With r2SCAN+rVV10, we obtain for LiCaSi (space group P-6m2) a net moment of 0.00 μB per atom.
With r2SCANh, we obtain for Cu4TiS4 (space group I-42m) a net moment of 0.00 μB per atom.
Calculations on BaNbCoAs2 (space group I-4m2) with r²SCAN yield a net moment of 0.00 μB per atom.
Calculations on rock-salt TaC (space group Fm-3m) with r²SCAN yield a net moment of 0.00 μB per atom.
Calculations on cubic NaClO3 with r²SCAN yield a net moment of 0.00 μB per atom.
Calculations on NaInSnTe4 (space group I-4) with r²SCAN yield a net moment of 0.00 μB per atom.
Calculations on PrOs2B2 (space group Fddd) with r²SCAN (remark: 4f moments left out) yield a net moment of 0.00 μB per atom.
With GGA-PBEsol, we obtain for Zr5Pb3Sb (space group P63/mcm) a net moment of 0.00 μB per atom.
Calculations on Nb2SeS3 (space group P-3m1) with GGA-PBEsol yield a net moment of 0.00 μB per atom.
Calculations on scheelite-type YVO4 (space group I41/a) with r²SCAN yield a net moment of 0.00 μB per atom.
With r2SCAN+rVV10, we obtain for Ba2ZrSe4 (space group I4/mmm) a net moment of 0.00 μB per atom.
Calculations on RuAsP (space group P2/m) with r2SCAN+rVV10 yield a net moment of 0.00 μB per atom.